ScAg2In (Fm-3m), r2SCAN structure by HSE => ballistic-limit conductance per cross-sectional area, current crossing the (001) plane 0.447 ×10¹⁵ S/m², ballistic-limit conductance per cross-sectional area, current crossing the (110) plane 0.456 ×10¹⁵ S/m², ballistic-limit conductance per cross-sectional area, current crossing the (111) plane 0.487 ×10¹⁵ S/m²
the gas-phase dissociation In(O)H → InH + O by CCSD(T)//ωB97X-D3(BJ) (remark: not checked against measurements) => bond strength (BDE, 0 K) 3.42 eV
niobium (#229), freestanding [111]-oriented nanowire, 0.49 nm in diameter,, 3 atoms in one repeat length by r²SCAN (remark: not checked against measurements; magnetic here, unlike the bulk, perhaps spuriously) => energy ΔE above the bulk crystalline phase (T = 0 K) 2.372 eV atom⁻¹, energy relative to bulk, normalised to the nominal surface area (T = 0 K) 2.56 J/m²
unsupported (111) nanosheet comprising 8 cationic layers of orthorhombic Pca21-ZrO2, spontaneous polarization along c, positive termination takes up 1 OH⁻ and negative termination 1 H⁺, both per 46 Å² by r2SCAN+rVV10 (remark: not checked against measurements; sensitive to the arrangement of H; the k-mesh can miss a band edge) => ionization potential (IP) on the positive-polarization side 6.53 eV, E_vac − E_VBM at the negative polar surface 5.99 eV, EA (positive polar face) 2.55 eV, χ (P⁻ surface) 2.01 eV, computed band gap (counting any surface states) 3.97 eV
free pair of neutral selenium and ruthenium atoms, lowest-energy electronic state found by scalar-relativistic r2SCAN => energy of the next electron configuration found above the lowest at 0.3 Å separation 0.16 eV, energy of the next electron configuration found above the lowest at 0.5 Å separation 0.18 eV, energy of the next electron configuration found above the lowest at 0.6 Å separation 0.88 eV, energy of the next electron configuration found above the lowest at 0.7 Å separation 0.87 eV, energy of the next electron configuration found above the lowest at 0.8 Å separation 0.62 eV, energy of the next electron configuration found above the lowest at 0.9 Å separation 0.39 eV
Si(110):H with one H on every top-layer Si atom, plus 3.2 adsorbed H per nm², 1.25 nm² supercell by r2SCAN+rVV10 (remark: a rebuilt layer, which a real surface needn't reach; this method missed its lab check on level shifts) => surface-modification-induced change in vacuum level relative to the electrostatic potential at the slab center 0.04 eV
free-standing (10-11) film of 4 cation layers cut from hexagonal (P-3m1) La2O3, hkl relative to a 3.9 Å × 3.9 Å × 6.1 Å cell, unpassivated by r2SCAN+rVV10 (remark: not checked against measurements; the k-mesh can miss a band edge) => E_vac − E_CBM(bulk) averaged over both faces -2.08 eV
aqueous conversion of [Hf(HO2)2(O2)(OH)2]²⁻ (distorted pentagonal bipyramidal, singlet, ligand bound by 4 O and 1 OH, protonated at O and coordinated O) to [Hf(HO2)3(OH)3]²⁻ (pentagonal bipyramidal, singlet, ligand bound by 3 O and 1 OH, protonated at O ×2 and coordinated O), balanced by liquid water; ligand, in any protonation state: peroxide by LC-ωPBE-D3(BJ)/SMD//B3LYP-D4 with no outer waters (remark: not checked against measurements) => standard Gibbs free energy change at 25 °C 15.2 kJ mol⁻¹
InGaZnO4 in the amorphous state, one He atom, at one cell's bottleneck, in a ring of 1 Ga, 1 In, 2 Zn and 4 O atoms, centred 1.58 Å from the nearest atom of the undisturbed glass, closest contact He to Zn 1.85 Å by PBE0-D3(BJ) on r2SCAN+rVV10 geometries (remark: not checked against measurements; a learned potential made the glass) => percolation barrier for permeation through the glass, measured from the free gas 1.49 eV, percolation barrier for diffusion through the glass, measured from the deepest site 1.18 eV
TiN(100) (clean surface), reaction Ru(dmbd)(CO)3 → Ru(dmbd)(CO)2* + CO* (Ru(dmbd)(CO)3 = tricarbonyl(2,3-dimethylbutadiene)ruthenium) at a full inhibitor layer of 3-hexyne (bound by hexyne → C6H9* + ½ H2; 2.8 per nm²), 1.78 nm² supercell, gas pressure 10 Pa by transition-state theory on r2SCAN+rVV10 (remark: not checked against measurements; an unconfirmed saddle; its electronic state is in doubt; the product can fall back, so it assumes a further step that takes 1 s; with estimated vibrations) => log10 of the net rate per site in s⁻¹ at 150 °C, ignoring competing reactions -23.9, log10 of the net rate per site in s⁻¹ at 250 °C, ignoring competing reactions -22.4, log10 of the net rate per site in s⁻¹ at 350 °C, ignoring competing reactions -21.4
Ru(0001)-(2×2) with 0.25 ML of O in hcp sites, C atom (bonded to 2 H, C and Ru; one of 2 alike) of intact adsorbed tricarbonyl(2,3-dimethylbutadiene)ruthenium, at a coverage of 0.99/nm² by PBEsol ΔSCF on r2SCAN+rVV10 geometries (remark: not checked against measurements; at best metastable, as a reacted form is lower) => core-level C 1s binding-energy shift (relative to C bonded to 2 H, C and Ru in gaseous Ru(dmbd)(CO)3, after adding the adsorbate-free surface's work function) -0.83 eV
hafnium silicate (#141), interstitial Ga diffusion, path: the lowest for long-range travel along one line, charge +3 by GGA-PBEsol (remark: not checked against measurements) => diffusion energy barrier 0.29 eV, migration volume (positive if pressure raises the barrier) 1.5 Å3, slope of migration energy vs. tensile biaxial strain in the (001) plane -55 meV/%, strain coefficient of the migration energy under uniaxial tension along [100] -26 meV/%
gas-phase reaction TaOF3 → TaOF2 + F by PBE0-D3(BJ) => Ta-F bond distance to the departing ligand in the reactant complex 1.859 Å, total Wiberg-Mayer bond order to the leaving ligand 0.81, compliance-based force constant of the bond that breaks 479 N/m, total Bader charge of the departing ligand in the reactant complex -0.67 e, bond snapping energy (electronic, unrelaxed fragments) 643 kJ mol⁻¹
the reaction MoF2* + H* → MoF* + HF* on Mo(321) by harmonic transition-state theory on optB88-vdW//rev-vdW-DF2 (remark: the same calculation in rev-vdW-DF2 missed its lab check on barriers; the path may rise further; only an estimate, as no saddle converged) => 200 °C forward rate constant per site at unit coverages, log10(k/s⁻¹) -10.1, 300 °C forward rate constant per site at unit coverages, log10(k/s⁻¹) -6.2, 400 °C forward rate constant per site at unit coverages, log10(k/s⁻¹) -3.4, 300 °C reverse rate constant per site at unit coverages, log10(k/s⁻¹) 6.4
O vacancy near the interfaces of HfO2 over SiO2 on Si(001), 2.6 Å into the amorphous SiO2 from interface 4, the lower (001) face of Si against SiO2, at a site bonded to 2 Si, Fermi level at the VBM of Si, against O2 molecules by r²SCAN (remark: one site in one model; includes a wider rearrangement of the stack; not converged with the cell's size; not checked against measurements) => E_f (q = 0) 5.70 eV
orthorhombic (Pca2_1) ZrO2(001) ferroelectric capacitor with Zr(0001) electrodes at zero bias, 8-cation-layer monodomain film, sharp interfaces, hcp Zr electrodes strained to the film lattice, P referenced to cubic fluorite by r2SCAN+rVV10 (remark: the same calculation in HSE06 missed its lab check; the electrode is strained by up to 6.2%; an electrode reconstructed) => electron barrier height for polarization directed away from the interface 0.57 eV, electron SBH at the interface on the head side of the polarization vector 0.75 eV, φBp at the interface where P points from the electrode into the film 3.80 eV, p-type Schottky barrier with polarisation pointing towards the interface 3.62 eV
bare cubic TaN(100), recoil ejection of N from the surface, PKA: outermost N with 5 N–Ta bonds to the surface, direction: outward normal, cell: 0.77 nm², temperature: 0 K by RPBE on r2SCAN geometries (remark: not checked against measurements) => energy to remove a neutral N atom to infinity without relaxation 7.07 eV
elementary step Al(CH3)3I* + * → Al(CH3)2I* + CH3* on Al-terminated Al3Ta(110) by harmonic transition-state theory on optB88-vdW//rev-vdW-DF2 (remark: the same calculation in rev-vdW-DF2 missed its lab check on barriers; only an estimate, as no saddle converged) => log10 of the forward rate constant in s⁻¹ at 200 °C 7.8, log10 of the forward rate constant in s⁻¹ at 300 °C 8.7, log10 of the forward rate constant in s⁻¹ at 400 °C 9.3, 300 °C reverse rate constant per site at unit coverages, log10(k/s⁻¹) 4.9
HF/a-HfO2 (coverage 2.5 nm⁻², clean starting surface), reaction HF(g) → HF(surface, split or whole), 1.20 nm² supercell by RPBE//r2SCAN+rVV10 (remark: not checked against measurements; a rebuilt layer, which a real surface needn't reach; one patch of a glass that a learned potential made) => average ΔE of reaction over the coverage range from zero to the present coverage -1.58 eV, avg. reaction energy, initial coverage 0.8 nm⁻², final coverage as stated -1.32 eV
a-TiO2 with an OH site density of 4.1 sites/nm², HfI4 adsorbed, surface cell area 1.46 nm² by r2SCAN+rVV10 (remark: one patch of a glass that a learned potential made) => shortest hafnium–oxygen distance, from the molecule to the surface 2.13 Å, shortest iodine–titanium distance, from the molecule to the surface 2.94 Å, maximum Hf-I bond elongation upon adsorption 15 %, sum of the Bader net atomic charges over the adsorbed molecule 0.08 e
Ruddlesden-Popper-type Sr2ZrO4, (001) epilayer with +2% biaxial strain, sp. gr. P42/ncm by DD-PBE0 on r2SCAN+rVV10 geometries (remark: not checked against measurements) => computed band gap 5.43 eV
bare Al(111), band of the symmetric Hf-Cl stretch of Cl bonded to Hf (one mode per cell) at the reacting site after the step HfCl4 → HfCl3* + Cl*, 1.1 nm² cell by rev-vdW-DF2 (remark: the product may have lower forms) => d_avg of the bonds involved in the stretching mode 2.346 Å
gas-phase reaction CoCl2 + NH3 → CoCl(NH2) + HCl by r2SCAN-D4//PBE0-D3(BJ) (remark: not checked against measurements) => reaction enthalpy change, ΔH_rxn (298 K) 96.1 kJ mol⁻¹
gas-phase reaction Al(CH3)3 + Si(OCH3)(OSiH3)3 → Al(CH3O)(CH3)2 + Si(CH3)(OSiH3)3, second reactant: a molecular model of a methoxy group; surface modeled: silica by ωB97M-V//ωB97X-D3(BJ) (remark: not checked against measurements) => enthalpy change from reactants to products at 298 K -35.1 kJ mol⁻¹, ΔG of reaction at 100 °C and 1 bar -30.5 kJ mol⁻¹, ΔG of reaction at 200 °C and 1 bar -30.3 kJ mol⁻¹, ΔG of reaction at 300 °C and 1 bar -30.2 kJ mol⁻¹, ΔG of reaction at 400 °C and 1 bar -30.3 kJ mol⁻¹
C diffusion toward the bulk at the Si-terminated CoSi2(111) surface, 2.0 C/nm², most stable surface site → most stable subsurface site within the top 2.58 Å by BEEF-vdW + harmonic transition-state theory on rescaled rev-vdW-DF2 geometries and vibrations (remark: not checked against measurements; the thin clean slab is slightly more stable with its upper planes slid) => common logarithm of the first-order rate constant (s⁻¹) at 200 °C 12.2, common logarithm of the first-order rate constant (s⁻¹) at 300 °C 12.3, common logarithm of the first-order rate constant (s⁻¹) at 400 °C 12.5
gaseous SiF3(OPh), name: trifluoro(phenoxy)silane by ωB97M-V//ωB97X-D3(BJ) (remark: not checked against measurements; the ion is at best metastable) => AEA -0.36 eV, anion VDE 2.24 eV
indium zinc oxide (amorphous, 1 In per 2 Zn), Zn atom (bonded to 5 O; 2.75 Å from the defect) at interstitial H (charge +1; as a hydroxyl; nearest metals Zn at 2.4 Å, Zn at 2.6 Å, Zn at 2.6 Å, In at 2.7 Å and Zn at 2.8 Å) by r²SCAN (remark: such values missed their lab check; a learned potential made the glass) => zinc-67 quadrupolar coupling C_Q 21.4 MHz, quadrupole asymmetry parameter η 0.37
oxygen interstitial defect in amorphous In-Ga-Zn oxide of metal composition In:Ga:Zn = 5:1:6, at a site where it rests at charge 0 as a peroxide ion, with O bonded to Zn at 2.00 Å, In at 2.18 Å, and O bonded to Zn at 2.05 Å, In at 2.20 Å, In at 2.34 Å by HSE (remark: a learned potential made the glass; not checked against measurements, and a related check on crystals missed; a single hole may be bound too weakly; one site in one model; includes a lasting rearrangement of the glass) => (0/1-) thermodynamic transition level below the conduction band edge 0.55 eV, (1-/2-) thermodynamic transition level below the conduction band edge 1.26 eV, (0/1-) thermodynamic transition level above the valence band edge 1.67 eV, (1-/2-) thermodynamic transition level above the valence band edge 0.97 eV
gaseous ZrOF⁺, singlet, cation of: fluorooxozirconium by ωB97X-D3(BJ) => net Hirshfeld charge on the Zr atom 1.54 e, net Hirshfeld charge on the O atom -0.33 e, net Hirshfeld charge on the F atom -0.20 e
magnesium oxide, C_O defect, 1E20 defects/cm3 of charge +4, C shifted off its lattice site (interstitial-like, adjacent vacancy), phonon scattering by carriers not included by r2SCAN + T-matrix and Boltzmann transport (remark: this method missed its lab check on dopants that give free carriers) => LTC at 300 K with the defect modelled solely by its mass difference ΔM 53.5 W m⁻¹ K⁻¹
gas-phase dissociative ionization e⁻ + TaCl(NMe2) → TaCl + NMe2⁺ + 2 e⁻ by CCSD(T)//ωB97X-D3(BJ) (remark: not checked against measurements; a ground state's spin is unsure; the ion is taken intact, though it has a lower isomer) => thermochemical reaction threshold ΔE(0 K) 13.23 eV
boron arsenide (#216), antiphase boundary with (110) as its boundary plane, offset in-plane from the ideal structure, fixed normal stress giving 3% compression along the normal, incl. work against it, fault separation d = 30 Å by TASK on r2SCAN geometries (remark: not checked against measurements) => computed band-gap shrinkage 0.338 eV, ΔE_VBM (E_VBM minus that of the perfect crystal) 0.013 eV, CBM shift relative to the perfect crystal -0.325 eV